Calculated properties

Q: What does the study of a defect in HSE06 (with r²SCAN+rVV10's lattice and size correction) give for interstitial Ni in Sc2Te3 (Fddd)?
A: The defect's donor level by HSE06, below the conduction-band bottom is 0.32 eV and the defect's deepest level by HSE06, from the nearer band edge is 0.29 eV.

Q: What does r²SCAN give for orthorhombic FeTaSi (Pnma, no. 62) (without spin polarization)?
A: The formation energy is -0.48 eV per atom.